First-principles data

Me-amd adsorbed on Ru(10-15) precovered with 11.8 O per nm², 1.35 nm² cell, Me-amd: N,N'-dimethylacetamidinate / rev-vdW-DF2 (remark: the search may have missed a lower arrangement of the layer) / smallest bond length between N of the adsorbate and Ru of the surface 2.05 Å / longest C–N bond in the adsorbed species 1.46 Å / intramolecular C–C bond length of the adsorbed species 1.51 Å